{"compound": "Ti3Al4", "space_group": "I4/mmm", "method": "BEEF-vdW", "enthalpy of formation [eV atom⁻¹]": -0.21}
{"compound": "Sn5SSe9", "space_group": "P3m1", "method": "DFT (r2SCAN)", "remark": "doubtful: it includes the strain energy of another functional's geometry", "enthalpy of formation [eV atom⁻¹]": -0.43}
{"compound": "Cd3S2Se", "space_group": "R3m", "method": "r2SCAN+SOC", "enthalpy of formation [eV atom⁻¹]": -0.80}
{"compound": "Cu6PNbS8", "space_group": "P-4m2", "method": "DFT (PBEsol)", "enthalpy of formation [eV atom⁻¹]": -0.38}